## n = 2 Ruddlesden–Popper Sr3Ti2O7, hole-type charge carriers
HSE06 with spin–orbit coupling results
600 K Seebeck coefficient when doped to 1e+18 carriers per cubic centimeter: 777 μV/K
600 K Seebeck coefficient when doped to 1e+19 carriers per cubic centimeter: 579 μV/K
600 K Seebeck coefficient when doped to 1e+20 carriers per cubic centimeter: 384 μV/K
600 K Seebeck coefficient when doped to 1e+21 carriers per cubic centimeter: 212 μV/K